First-principles data

CH3CHCH2* dissociation to CH3CHCH* + H* at the (10-11) surface of ruthenium by harmonic transition-state theory on RPBE//rev-vdW-DF2 => log10(k_f/s⁻¹) at 200 °C 10.2, log10(k_f/s⁻¹) at 300 °C 10.7, log10(k_f/s⁻¹) at 400 °C 11.1, 300 °C reverse rate constant per site at unit coverages, log10(k/s⁻¹) 6.3, log10 of the reactive uptake coefficient per gas-surface collision at T = 300 °C -1.8
loss of one H atom from adsorbed CHCCH to the Co/Si-terminated CoSi2(110) surface, leaving CHCC* and H* by harmonic transition-state theory on r²SCAN+rVV10//rev-vdW-DF2 (remark: the same calculation in rev-vdW-DF2 missed its lab check on barriers) => log10(k_f/s⁻¹) at 200 °C 6.6, log10(k_f/s⁻¹) at 300 °C 7.8, log10(k_f/s⁻¹) at 400 °C 8.7, 300 °C reverse rate constant per site at unit coverages, log10(k/s⁻¹) 6.1
MoBr2* + H* → MoBr* + HBr* step on the (321) surface of Mo by harmonic transition-state theory on RPBE//rev-vdW-DF2 (remark: the path may rise further; only an estimate, as no saddle converged) => log10 of the forward rate constant in site⁻¹ s⁻¹ at 200 °C and unit coverages -16.4, log10 of the forward rate constant in site⁻¹ s⁻¹ at 300 °C and unit coverages -10.8, log10 of the forward rate constant in site⁻¹ s⁻¹ at 400 °C and unit coverages -6.8, 300 °C reverse rate constant per site at unit coverages, log10(k/s⁻¹) 9.2
CH3* dissociation to CH2* + H* at the (211) surface of iridium by harmonic transition-state theory on optB88-vdW//rev-vdW-DF2 (remark: the same calculation in rev-vdW-DF2 missed its lab check on barriers) => log10(k_f/s⁻¹) at 200 °C 11.9, log10(k_f/s⁻¹) at 300 °C 12.2, log10(k_f/s⁻¹) at 400 °C 12.3, 300 °C reverse rate constant per site at unit coverages, log10(k/s⁻¹) 7.8
splitting of chemisorbed Rh(CH2CHCCH2) into a rhodium adatom and adsorbed CH2CHCCH2 on Rh(211) by harmonic transition-state theory on r²SCAN+rVV10//rev-vdW-DF2 (remark: the same calculation in rev-vdW-DF2 missed its lab check on barriers; the slab's lower magnetic state isn't used) => log10(k_f/s⁻¹) at 200 °C 8.8, log10(k_f/s⁻¹) at 300 °C 9.4, log10(k_f/s⁻¹) at 400 °C 9.9, 300 °C reverse rate constant per site at unit coverages, log10(k/s⁻¹) 11.3
W(CH3)* dissociation to W* + CH3* over the Si-terminated tetragonal WSi2(112) slab by harmonic transition-state theory on r²SCAN+rVV10//rev-vdW-DF2 (remark: the same calculation in rev-vdW-DF2 missed its lab check on barriers; the saddle has no imaginary mode on a rigid slab; an earlier saddle may be higher) => log10(k_f/s⁻¹) at 200 °C 7.3, log10(k_f/s⁻¹) at 300 °C 8.1, log10(k_f/s⁻¹) at 400 °C 8.6, 300 °C reverse rate constant per site at unit coverages, log10(k/s⁻¹) 9.6
loss of one I atom from adsorbed AlFI2 to the Al/Ir-terminated IrAl(110) surface, leaving AlFI* and I* by harmonic transition-state theory on rev-vdW-DF2 (remark: this method missed its lab check on barriers) => log10(k_f/s⁻¹) at 200 °C 12.1, log10(k_f/s⁻¹) at 300 °C 12.2, log10(k_f/s⁻¹) at 400 °C 12.2, 300 °C reverse rate constant per site at unit coverages, log10(k/s⁻¹) 11.7, log10 of the reactive uptake coefficient per gas-surface collision at T = 300 °C 0.0
CH3CH(CH3)NCHCH* fragmentation step giving CH3CH(CH3)N* + C2H2* on a NiSi(111) slab with an Ni/Si mixed termination by harmonic transition-state theory on optB88-vdW//rev-vdW-DF2 (remark: the same calculation in rev-vdW-DF2 missed its lab check on barriers; the surface itself rearranges) => log10(k_f/s⁻¹) at 200 °C -1.0, log10(k_f/s⁻¹) at 300 °C 1.4, log10(k_f/s⁻¹) at 400 °C 3.1, 300 °C reverse rate constant per site at unit coverages, log10(k/s⁻¹) -0.1
RuH* + * → Ru* + H* on Al-terminated RuAl(100), with * a surface site by harmonic transition-state theory on r²SCAN+rVV10//rev-vdW-DF2 (remark: the same calculation in rev-vdW-DF2 missed its lab check on barriers) => log10(k_f/s⁻¹) at 200 °C 4.5, log10(k_f/s⁻¹) at 300 °C 5.9, log10(k_f/s⁻¹) at 400 °C 6.9, 300 °C reverse rate constant per site at unit coverages, log10(k/s⁻¹) 10.6
Al(CH3)2* + TiF4* → Al(CH3)2F* + TiF3* step on the (110) surface of Al3Ti with Al termination by harmonic transition-state theory on r²SCAN+rVV10//rev-vdW-DF2 (remark: the same calculation in rev-vdW-DF2 missed its lab check on barriers; the saddle has no imaginary mode on a rigid slab) => log10 of the forward rate constant in site⁻¹ s⁻¹ at 200 °C and unit coverages 5.4, log10 of the forward rate constant in site⁻¹ s⁻¹ at 300 °C and unit coverages 6.7, log10 of the forward rate constant in site⁻¹ s⁻¹ at 400 °C and unit coverages 7.6
RhCl(CO)* fragmentation step giving RhCl* + CO* on a RhAl(110) slab with an Al/Rh mixed termination by harmonic transition-state theory on RPBE//rev-vdW-DF2 => log10(k_f/s⁻¹) at 200 °C 3.2, log10(k_f/s⁻¹) at 300 °C 5.0, log10(k_f/s⁻¹) at 400 °C 6.2, 300 °C reverse rate constant per site at unit coverages, log10(k/s⁻¹) 8.6
scission of SiHI* into SiI* and H* on the (011) face of IrSi terminated by Si (axes b < a < c) by harmonic transition-state theory on r²SCAN+rVV10//rev-vdW-DF2 (remark: the same calculation in rev-vdW-DF2 missed its lab check on barriers; the saddle has no imaginary mode on a rigid slab) => log10(k_f/s⁻¹) at 200 °C 7.6, log10(k_f/s⁻¹) at 300 °C 8.5, log10(k_f/s⁻¹) at 400 °C 9.1